DFT results

ordered Ga0.75Al0.25P (I-42m)
functional: r2SCAN+D4
static permittivity: 10.8

Ag5 Ba2 S6 Y1 (C2/m), (010) biaxial strain, ε = +0.5%
functional: r2SCAN0
theoretical band gap: 2.99 eV

NaAsTi2O6 (C2/m)
functional: DD-PBE0
theoretical smallest direct gap: 3.613 eV

ordered Sc0.5In0.125Al0.375N (R3m)
functional: PET-MAD-S 1.6 (machine-learned potential)
lowest optical phonon at the zone centre (negative if imaginary): 77.90 cm⁻¹
mean lattice thermal conductivity at 300 K: 8.420 W/(m K)
lattice thermal conductivity across the c axis at 300 K: 8.981 W/(m K)
lattice thermal conductivity along the c axis at 300 K: 7.299 W/(m K)
mean lattice thermal conductivity at 300 K with a single isotope of each element: 8.423 W/(m K)

Ca2 O4 Si1 (P21/m)
functional: DFT-r2SCAN
mean electron mass: 0.47 m_e

As1 Mg2 Sb1 Sr1 (P3m1), with the lattice vectors of CaMg2AsSb
functional: GW (G0W0@HSE06)
theoretical band gap: 1.88 eV

BaS2 (I4/mcm)
functional: DFT-PBEsol
elastic constant C33: 82.66 GPa
elastic constant C44: 20.74 GPa
Poisson's ratio (Hill average): 0.317
longitudinal speed of sound in a polycrystal: 4.220 km/s
transverse speed of sound in a polycrystal: 2.185 km/s
elastic Debye temperature: 244.4 K

Mg1 N1 Zr3 (Pm-3m), with the lattice vectors of MgTi3N
functional: vdW-DF
density of states within about 0.2 eV of the Fermi level: 0.378 states/eV per atom